Computed values

TM gives Al2B6N5P3 (P3m1) (uniaxially strained by -2% along [1-100]) a power reflection coefficient at 589 nm of 22.79 %, a refractive index n (λ = 589 nm) of 2.826, a k (589 nm) of 0.039, a refractive index n (λ = 193 nm) of 3.009 and a k (193 nm) of 1.565.
MS0 predicts that Al3NiPt (P3m1) has a cell volume per atom of 14.7 A^3/atom.
PET-OMat-S (machine-learned potential) predicts that LiYbTe2 (Imma) has a cell volume per atom of 27.8 A^3/atom.
HSE06+D3(BJ) gives Ge3SSe3Te2 (P3m1) (-1.2% isotropic strain within the (0001) plane) an average DOS within approximately ±0.2 eV of the Fermi level of 0.393 states/eV per atom.
hybrid DFT (HSE06) predicts that K2FeRuO6 (R3m) (uniaxially strained by -0.5% along [0001]) has a magnetization M of 0.20 Bohr magnetons per atom.
DFT (r2SCAN) predicts that Sc5Co4Pd (P4/mmm) has a lattice parameter a of 3.093 Å, a cell length c of 16.24 Å, a crystal density of 6.059 g cm⁻³ and a nearest-neighbor distance averaged over all atoms of 2.702 Å.
DFT (PBEsol) gives Na2ZnSnSe4 (I-42m) (remark: doubtful) a m_e* of 0.18 m_e.
DFT (r2SCAN) predicts that CoPt5 (P4/mmm) has a computed band gap E_g of 0.00 eV.
MACE-MPA-0 (machine-learned potential) predicts that SrTa2O6 (P4/mmm) has a C44 of 54.77 GPa, a Poisson's ratio ν_H in the Hill approximation of 0.302, a polycrystalline longitudinal elastic wave velocity v_l of 6.582 km s⁻¹, a transverse elastic wave velocity in the polycrystal of 3.503 km s⁻¹ and a Debye temperature from elastic wave velocities of 482.3 K.
DFT (PBEsol) gives ScGaO3 (C2/c) a directional harmonic mean hole mass ⟨1/m_h*⟩⁻¹ of 2.270 m_e.
PET-MAD-S 1.6 (machine-learned potential) predicts that Cu2CdGeSe2Te2 (P1) (P1 chemical order, 67% hetero-pairs) has a cell volume per atom of 25.9 A^3/atom.
EV93 gives FeBr2 (C2/m) (remark: not the ground state) a largest single-site spin moment (m_max) of 3.506 μ_B. When FeBr2 (P-3m1) is measured, the ordered moment is 4.2 μB (for Fe, 4.2 K).
r2SCAN+D3(BJ) gives C9H3Br2NO2S (C2/c) a ΔE_f of -0.10 eV atom⁻¹.
LDA (VWN) gives Pd2CuAl (Fm-3m) an average DOS within approximately ±0.2 eV of the Fermi level of 0.422 states/eV per atom and a ⟨v_F⟩ of 7.249 10⁵ m/s.
WC gives cubic TiAl3 (-0.75% isotropic strain within the (001) plane) a power reflection coefficient at 589 nm of 52.06 %, a refractive index n (λ = 589 nm) of 3.299, a k (589 nm) of 3.007, a refractive index n (λ = 193 nm) of 0.741 and a k (193 nm) of 3.154.
MS0 predicts that Zr6AlGaP (P-6) has an average DOS within approximately ±0.2 eV of the Fermi level of 0.881 states/eV per atom.